| compound | space group | functional | remark | alloy formation enthalpy from the I-42m parent compounds Hg2GeTe4 and Cd2GeTe4 [meV per atom] |
|---|---|---|---|---|
| Cd3HgGe2Te8 | C2 | LC-ωPBE | doubtful: it includes the strain energy of another functional's geometry | 0.464 |